[r²SCAN] Ta3Os3BeSi2 [P-62m]: energy of formation = -0.55 eV/atom
[r²SCAN] Cs2HfF6 [Fm-3m]: energy of formation = -3.71 eV/atom
[r²SCAN] rhombohedral Y₂Pt₃Cu₁₄ [R3m]: energy of formation = -0.31 eV/atom
[r²SCAN] triclinic LiSrCu₂F₇ [P1]: energy of formation = -2.69 eV/atom